(110) In₆BeAs₄Se₄ surface in F4̄3m by r2SCAN+rVV10 -> surface energy per unit area 0.74 J/m2
(0001) Sn₃CuNi₂Zr₃ surface in P3m1, spin-paired calculation by DFT-r2SCAN -> surface energy per unit area 1.61 J/m2